Calculated properties

La3Au8Al3 (space group P-1), neutral Au-on-Al antisite (8-fold site), 28-atom cell, from the pure elements
functional: PET-OMat-S (machine-learned potential)
defect formation enthalpy ΔH_f: 0.8 eV

cubic calcium indium oxide Ca6InO8 (space group #225), neutral H at an interstitial site, 30-atom supercell, elemental reference states
functional: HSE06
remark: doubtful: it includes the strain energy of another functional's geometry
defect formation enthalpy ΔH_f: -3.2 eV

triclinic platinum digermanide (space group #2), neutral vacant Pt site, 36-site supercell, μ_Ge at the Ge-rich limit
functional: r2SCAN
defect formation enthalpy ΔH_f: 2.1 eV

monoclinic Sn2Ge3S2Se3 (space group #8), neutral vacant Ge site (next to 2 S and 4 Se), 30-atom supercell, elemental reference states
functional: PET-OMat-S (machine-learned potential)
defect formation enthalpy ΔH_f: 0.2 eV